Calculated properties

HfTiN2 (R-3m) was studied in the Boltzmann equation for a metal (r2SCAN, scaled by Ziman's formula, with PBEsol's spin-orbit correction), where its phonon-limited resistivity at 77 K from the Ziman formula (r2SCAN, including any spin-orbit correction) equals 2.45 μΩ cm.
Within the Boltzmann equation for a metal (r2SCAN, scaled by Ziman's formula, with PBEsol's spin-orbit correction), L1₁-ordered PtCu is found to have a phonon-limited resistivity at 77 K from the Ziman formula (r2SCAN, including any spin-orbit correction) of 0.73 μΩ cm.
Zr2Be2Tl (Cmmm) was studied in the Boltzmann equation for a metal (r2SCAN, scaled by Ziman's formula, with PBEsol's spin-orbit correction), where its phonon-limited resistivity at 77 K from the Ziman formula (r2SCAN, including any spin-orbit correction) equals 4.95 μΩ cm.
Within the Boltzmann equation for a metal (r2SCAN, scaled by Ziman's formula, with PBEsol's spin-orbit correction), NaHf3Te6 (P-3m1) is found to have a phonon-limited resistivity at 77 K from the Ziman formula (r2SCAN, including any spin-orbit correction) of 33.13 μΩ cm.
Within the Boltzmann equation for a metal (r2SCAN, scaled by Ziman's formula, with PBEsol's spin-orbit correction), Ni3Ti-type HfPt3 is found to have a phonon-limited resistivity at 77 K from the Ziman formula (r2SCAN, including any spin-orbit correction) of 3.91 μΩ cm.
TiV4W (F-43m) was studied in the Boltzmann equation for a metal (r2SCAN, scaled by Ziman's formula, with PBEsol's spin-orbit correction), where its phonon-limited resistivity at 77 K from the Ziman formula (r2SCAN, including any spin-orbit correction) equals 17.27 μΩ cm.
LaTe (P63/mmc) (spin-orbit: if heavy) was studied in the Boltzmann equation for a metal (r2SCAN, scaled by Ziman's formula, with PBEsol's spin-orbit correction), where its phonon-limited resistivity at 77 K from the Ziman formula (r2SCAN, including any spin-orbit correction) equals 8.79 μΩ cm.
Pd8InBi2 (Immm) was studied in the Boltzmann equation for a metal (r2SCAN, scaled by Ziman's formula, with PBEsol's spin-orbit correction), where its phonon-limited resistivity at 77 K from the Ziman formula (r2SCAN, including any spin-orbit correction) equals 4.01 μΩ cm.
Within the Boltzmann equation for a metal (r2SCAN, scaled by Ziman's formula, with PBEsol's spin-orbit correction), Zr5CSb3 (P63/mcm) is found to have a phonon-limited resistivity at 77 K from the Ziman formula (r2SCAN, including any spin-orbit correction) of 28.11 μΩ cm.
Within the Boltzmann equation for a metal (r2SCAN, scaled by Ziman's formula, with PBEsol's spin-orbit correction), Ta2Co (I4/mcm) is found to have a phonon-limited resistivity at 77 K from the Ziman formula (r2SCAN, including any spin-orbit correction) of 10.34 μΩ cm.
IrGe (Pnma) was studied in the Boltzmann equation for a metal (r2SCAN, scaled by Ziman's formula, with PBEsol's spin-orbit correction), where its phonon-limited resistivity at 77 K from the Ziman formula (r2SCAN, including any spin-orbit correction) equals 8.30 μΩ cm.
Within the Boltzmann equation for a metal (r2SCAN, scaled by Ziman's formula, with PBEsol's spin-orbit correction), NaCl-type YSb is found to have a phonon-limited resistivity at 77 K from the Ziman formula (r2SCAN, including any spin-orbit correction) of 4.19 μΩ cm.
Sc4SbTe3 (P-3m1) (spin-orbit: if heavy) was studied in the Boltzmann equation for a metal (r2SCAN, scaled by Ziman's formula, with PBEsol's spin-orbit correction), where its phonon-limited resistivity at 77 K from the Ziman formula (r2SCAN, including any spin-orbit correction) equals 7.27 μΩ cm.
ScPtAl (Pnma) was studied in the Boltzmann equation for a metal (r2SCAN, scaled by Ziman's formula, with PBEsol's spin-orbit correction), where its phonon-limited resistivity at 77 K from the Ziman formula (r2SCAN, including any spin-orbit correction) equals 5.55 μΩ cm.
Within the Boltzmann equation for a metal (r2SCAN, scaled by Ziman's formula, with PBEsol's spin-orbit correction), HfZr (P-6m2) (spin-orbit: if heavy) is found to have a phonon-limited resistivity at 77 K from the Ziman formula (r2SCAN, including any spin-orbit correction) of 7.36 μΩ cm.
Within the Boltzmann equation for a metal (r2SCAN, scaled by Ziman's formula, with PBEsol's spin-orbit correction), CaIr2Ge2 (I4/mmm) is found to have a phonon-limited resistivity at 77 K from the Ziman formula (r2SCAN, including any spin-orbit correction) of 2.82 μΩ cm.
Sc5SiTe5 (C2/m) was studied in the Boltzmann equation for a metal (r2SCAN, scaled by Ziman's formula, with PBEsol's spin-orbit correction), where its phonon-limited resistivity at 77 K from the Ziman formula (r2SCAN, including any spin-orbit correction) equals 5.70 μΩ cm.
Ta2MoSeS5 (Cm) was studied in the Boltzmann equation for a metal (r2SCAN, scaled by Ziman's formula, with PBEsol's spin-orbit correction), where its phonon-limited resistivity at 77 K from the Ziman formula (r2SCAN, including any spin-orbit correction) equals 45.47 μΩ cm.
Within the Boltzmann equation for a metal (r2SCAN, scaled by Ziman's formula, with PBEsol's spin-orbit correction), HfTiSb (I4/mmm) (spin-orbit: if heavy) is found to have a phonon-limited resistivity at 77 K from the Ziman formula (r2SCAN, including any spin-orbit correction) of 4.44 μΩ cm.
Within the Boltzmann equation for a metal (r2SCAN, scaled by Ziman's formula, with PBEsol's spin-orbit correction), Ta8Ir (I4/mmm) is found to have a phonon-limited resistivity at 77 K from the Ziman formula (r2SCAN, including any spin-orbit correction) of 5.14 μΩ cm.
Within the Boltzmann equation for a metal (r2SCAN, scaled by Ziman's formula, with PBEsol's spin-orbit correction), CaIrIn4 (Pmma) is found to have a phonon-limited resistivity at 77 K from the Ziman formula (r2SCAN, including any spin-orbit correction) of 4.60 μΩ cm.
Hf3Sn (I4/mmm) was studied in the Boltzmann equation for a metal (r2SCAN, scaled by Ziman's formula, with PBEsol's spin-orbit correction), where its phonon-limited resistivity at 77 K from the Ziman formula (r2SCAN, including any spin-orbit correction) equals 6.50 μΩ cm.
Within the Boltzmann equation for a metal (r2SCAN, scaled by Ziman's formula, with PBEsol's spin-orbit correction), alpha-Hf is found to have a phonon-limited resistivity at 77 K from the Ziman formula (r2SCAN, including any spin-orbit correction) of 6.27 μΩ cm.
Hf4N (Pm-3m) was studied in the Boltzmann equation for a metal (r2SCAN, scaled by Ziman's formula, with PBEsol's spin-orbit correction), where its phonon-limited resistivity at 77 K from the Ziman formula (r2SCAN, including any spin-orbit correction) equals 6.34 μΩ cm.